DFT results

Compound  Space group  Theory  Computed smallest direct gap [eV]
BaAgN  C2/c, #15  PBE0  1.829
BaAl₂PbO₆  R3̄, #148  BLYP+D3  2.990
Ba₃Sr₂PbO₆  C2, #5  mBJ  3.837
M'-LuTaO₄  -  RS-DDH  6.422